* amorphous SiO2 with 4.1 F per nm², intact adsorbed 1,2,4-triazole, coverage 0.69 per nm²: r2SCAN on r2SCAN+rVV10 geometries (remark: one small patch, and a learned potential made the glass; the surface is metastable, as it has a lower form) shift of the vacuum level by the adsorbate (relative to the adsorbate-free surface) -0.68 eV
* the reaction Al(acac)(CH3)2* → Al(CH3)2* + acac* on Pt(111), acac: acetylacetonate: r2SCAN+rVV10//rev-vdW-DF2 (remark: the same calculation in rev-vdW-DF2 missed its lab check; a reactant or product has no intact minimum; further bonds break past the saddle) energy of the transition state relative to the gas-phase reactant -1.57 eV
* a-In–Ga–Zn–O with cation ratio In:Ga:Zn = 2:1:1, Ga atom (bonded to 5 O at 1.82 to 2.31 Å), defect-free, quenched sample 8: r²SCAN (remark: such values missed their lab check; a learned potential made the glass) quadrupole coupling C_Q of ⁷¹Ga -21.6 MHz, field-gradient asymmetry η 0.45
* Si(110), with one H on each top Si atom, etch step (*Si)(*SiH)2SiH + F(g) → (*Si)(*SiH)2Si• + HF(g) (F• taking H), 1.25 nm² cell: HSE06-D3(BJ)//r2SCAN+rVV10 (remark: its k-points omit Γ, so the gap may be too wide) computed gap of the thin slab with its surface states (before the step) 2.51 eV, highest occupied level of the slab (before the step, relative to vacuum) -5.54 eV, lowest unoccupied level of the slab (before the step, relative to vacuum) -3.03 eV, computed gap of the thin slab with its surface states (after the step, with any gaseous product gone) 1.57 eV, highest occupied level of the slab (after the step, with any gaseous product gone, relative to vacuum) -5.28 eV, lowest unoccupied level of the slab (after the step, with any gaseous product gone, relative to vacuum) -3.71 eV
* monoclinic ZrO2 (P21/c), Tc on Zr's site, net spin 2 μB at charge -1 and 1 μB at charge -2: HISS (remark: the spin is unsure; the host also self-traps holes; such values missed their lab check) vertical emission energy if radiative (hole capture at charge -2) 4.49 eV
* Mo(PF3)6* → Mo(PF3)5* + PF3* on Mo(110) precovered with 3.4 I atoms/nm², 1.75 nm² cell: rev-vdW-DF2 (remark: this method missed its lab check on clean surfaces' barriers; the barrier may be too high, as the path starts above the reactants' lowest state; only an estimate, as no saddle converged; it binds differently on the clean surface; the clean surface's cell may differ in width; the clean surface's value is doubtful) energy of the transition state less that on the clean surface, both relative to the gas 0.54 eV
* a-In–Ga–Zn–O with cation ratio In:Ga:Zn = 1:3:6, O atom (bonded to 1 In, 1 Ga and 2 Zn; 3.31 Å from the defect) at an O vacancy holding one H (charge +1; as H on metal; the missing O was bonded to 4 Zn; nearest metals Zn at 1.8 Å, Zn at 2.1 Å, Zn at 2.7 Å, Zn at 2.8 Å and Ga at 3.5 Å): r²SCAN (remark: not checked against measurements; a learned potential made the glass; without the cell's charged background, about 0.2 eV higher per unit of positive charge; with the core hole its sign may differ) initial-state O 1s binding-energy shift (relative to its element's mean in the defect-free film) 0.29 eV, initial-state O 1s binding-energy shift (relative to the same atom without the defect) -0.01 eV
* transition state for conversion of MoCl5 and HBr into MoBrCl4 and HCl by homogeneous vapor-phase protonolysis, doublet path: ωB97X-D3(BJ) Mo-Cl distance (breaking bond) 2.51 Å, Mo-Cl Mayer bond order (breaking bond) 0.68, H-Br distance (breaking bond) 1.64 Å, H-Br Mayer bond order (breaking bond) 0.53, Mo-Br distance (forming bond) 2.71 Å, Mo-Br Mayer bond order (forming bond) 0.60
* adsorbate-free Ge(100) with tilted dimers in a p(2×2) arrangement, band of the antisymmetric C-H stretch of CH3 bonded to N (the lower in wavenumber of 2 such; 2 modes per cell) at the reacting site after the step Hf(NMe2)4 → Hf(NMe2)3* + NMe2*, 1.3 nm² cell: r2SCAN+rVV10 (remark: the product may have lower forms) mean length of the stretching bonds 1.100 Å, Cartesian force constant between the bond's two atoms (along the bond) 27.9 eV/Å²
* *C2H5 + *O → *CH3CH + *OH on Ir(100): r2SCAN+rVV10//rev-vdW-DF2 (remark: not checked against measurements) reaction energy (each species adsorbed separately) -0.62 eV
* hydroxylated monoclinic HfO2(-111) with terminal and bridging OH densities of 2.3 and 2.3 nm⁻² respectively, band of the symmetric Hf-O stretch of OH bonded to two Hf (2 modes per cell) at the reacting site before the step O-H* + O-Hf(OH)3* → (O)2Hf(OH)2* + H2O (earlier: HfCl4 binds at O-H and loses Cl as HCl, then H2O replaces the grafted group's Cl with OH, releasing HCl (three times)), 1.3 nm² cell: r2SCAN+rVV10 (remark: not checked against measurements; less sure, as it couples to atoms that were held) infrared intensity (per cell, field normal to the surface) 5.8 km/mol
* reaction Cu(P(CH3)3)(Cp)* → Cu(P(CH3)3)* + (Cp)* on Al-terminated θ-CuAl2(001) precovered with 21.9 Cu per nm², 1.83 nm² cell: optB88-vdW//rev-vdW-DF2 (remark: the same calculation in rev-vdW-DF2 missed its lab check on clean surfaces' barriers; an adsorbate's ring lies on the surface, and has nearly left its metal; it may split as it lands; the layer has a lower arrangement that the search missed; the saddle has no imaginary mode on a rigid slab; the layer is metastable) activation barrier from the adsorbed reactant 0.02 eV